With GGA-PBEsol, we obtain for the Ca-Al compound Ca2Al3 in Fdd2 an electronic DOS in a window of about ±0.2 eV centered on the Fermi energy of 0.492 states/eV per atom, a Hill-averaged shear modulus G_H of 28.92 GPa, a Young's modulus (Voigt–Reuss–Hill average) of 71.91 GPa, a ν_H of 0.243, a longitudinal acoustic velocity (polycrystalline average) of 6.158 km/s and a transverse acoustic velocity v_T in polycrystalline form of 3.587 km/s.
With HSE, we obtain for SrAlSi (strontium aluminum silicide) in Cmcm (at the lattice parameters of CaAlSi) an electronic DOS in a window of about ±0.2 eV centered on the Fermi energy of 0.355 states/eV per atom.